DFT results

Formula; Space group; Case; Functional; Remark; Result
TiSnSi₂O₈; P3; -; DFT-PBE; -; "hole mass (harmonic mean over directions) 1.518 m_e; highest zone-centre vibration of the computed cell 1136 cm⁻¹"
Ge₂CO₂; I4̄m2; -; DFT (LDA); doubtful: differences from other cells or methods may come from unequal k-meshes, smearings or other settings; hole mass (harmonic mean over directions) 0.631 m_e
Pb₂HfTiO₆; R3m; -; DFT-PBEsol; -; hole mass (harmonic mean over directions) 0.645 m_e
Sc2TaNbO8; P1; -; DFT-PBEsol; -; "hole mass (harmonic mean over directions) 3.719 m_e; energy of mixing from ScTaO4 and ScNbO4 in the Pc structure 0.472 meV/atom"
InGaBAl₃N₆; Cm; -; SCAN; doubtful: the cells may differ in a second way, such as a distortion that only some of them made, so their differences needn't come from the stated change; hole mass (harmonic mean over directions) 0.726 m_e
TiWO₅; Pmn2₁; -; DFT (LDA); -; hole mass (harmonic mean over directions) 2.312 m_e
SnGeSi₂O₈; Pmmm; -; DFT (LDA); -; hole mass (harmonic mean over directions) 1.444 m_e
MgZnSn₂O₆; R3; -; DFT (LDA); -; hole mass (harmonic mean over directions) 2.154 m_e
Mo₄S₅TeSe₂; Pm; -; GFN1-xTB (tight binding); doubtful: it relaxed to a cell whose proportions differ from the given one's by over 8%; "hole mass (harmonic mean over directions) 1.068 m_e; shear modulus (Hill average) 27.62 GPa; Young's modulus (Hill average) 70.86 GPa; highest zone-centre vibration of the computed cell 383.9 cm⁻¹; Poisson's ratio (Hill average) 0.283"
Li₃Al₂GaO₆; C2/m; -; DFT-PBEsol; doubtful; hole mass (harmonic mean over directions) 1.019 m_e
ScAlO₃; R3̄; -; DFT (LDA); doubtful; hole mass (harmonic mean over directions) 1.924 m_e
Ge₂SeS₃; C2; -; r2SCAN+D3(BJ); doubtful; hole mass (harmonic mean over directions) 0.588 m_e
Y₂LuScO₆; R3; -; DFT-PBEsol; doubtful; hole mass (harmonic mean over directions) 1.750 m_e
AlInO₃; R3c; -; PBE+D3(BJ); doubtful; hole mass (harmonic mean over directions) 2.635 m_e
InGaSe3; R3m; sheet, 1 layer; r2SCAN+rVV10; -; hole mass (harmonic mean over directions) 0.569 m_e
Bi₂Sb₂SeS₃Te₂; Pm; two-dimensional (2D) nanosheet, layer number N = 1; PBE+D3(BJ); doubtful; hole mass (harmonic mean over directions) 0.516 m_e